Computed values

[PBEsol] orthorhombic AlInBP3 (space group Imm2, orthorhombic): minimum optical phonon frequency ω_min at the Γ point (imaginary modes negative) = 77.56 cm-1
[r²SCAN] InGa5Al2N8 (space group C222), P substituting for N (next to 1 Al, 2 Ga and 1 In), 1 in 16: lattice constant a = 9.181 angstrom, lattice constant b = 9.185 angstrom, length of lattice vector c = 4.576 angstrom, average nearest-neighbor distance at the 4-coordinate dopant site = 2.256 angstrom, relative variation of the volume per atom = 4.013 %
[r²SCAN] (110)-oriented tetragonal Al4Co5Cr surface (space group P4/mmm, tetragonal), 4.0 Å thick layer (remark: doubtful): electron work function = 4.42 eV
[r²SCAN] triclinic In4Sc4Y5 (space group P-1, triclinic), Zr_Sc, 1-in-8 replacement: density of states N(E) averaged over approximately EF ± 0.4 eV = 0.933 states/eV per atom
[HSE06] monoclinic HfCaSiO5 (space group C2/c, monoclinic), Bi_Si, 1-in-4 replacement: theoretical widest gap in the density of states around EF = 2.657 eV, theoretical E_LUMO − E_HOMO = 1.477 eV, M_tot per cell = 1 Bohr magnetons, max. atomic spin moment ms = 0.273 Bohr magnetons
[HSE06+D3] monoclinic Mo3S3SeTe2 (space group Cm, monoclinic): mean atomic volume = 20.5 A^3/atom
[HSE12s] rhombohedral ZnV2N (space group R-3m, rhombohedral): density of states N(E) averaged over approximately EF ± 0.4 eV = 0.519 states/eV per atom
[PET-MAD-S 1.6+D3(BJ) (machine-learned potential)] rhombohedral Y3La5S8 (space group R-3m, rhombohedral): stiffness matrix element C44 = 65.15 GPa, Poisson's ratio (Hill) = 0.289
[vdW-DF-C09] palladium selenite, P_O (3-fold site) in a sheet, 1-in-18 replacement (remark: doubtful): ionization energy = 4.80 eV
[r²SCAN] triclinic IrBa8O2 (space group P-1, triclinic), V_Ba^{0} (4-fold site), 33-atom cell, chemical potentials of the pure elements: ΔEf = 1.14 eV
[r2SCAN+D3(BJ)] monoclinic Bi2Sr2O2Te3 (space group C2/m, monoclinic), He_i^{0}, 27-atom cell, chemical potentials of the pure elements: ΔEf = 0.72 eV
[HSE06] Cu2ZnSnS4 (space group I-4), Ag substituting for Zn, 1 in 4: theoretical widest gap in the density of states around EF = 1.166 eV, theoretical E_LUMO − E_HOMO = 0.000 eV